Ir(111)-(2×2) with 0.25 ML of O in fcc sites, surface Ir atom (bonded to H and 9 Ir; 1.2 Å below the adsorbate-free surface's top heavy atom) beside intact adsorbed SiH(NMe2)3, areal coverage of 0.98 per square nanometer; r2SCAN+rVV10 (remark: at best metastable, as a reacted form is lower); interatomic distance between bonded Ir and H atoms: 1.70 Å; shortest Ir–Ir bond length: 2.72 Å; maximum Ir–Ir bond length: 2.75 Å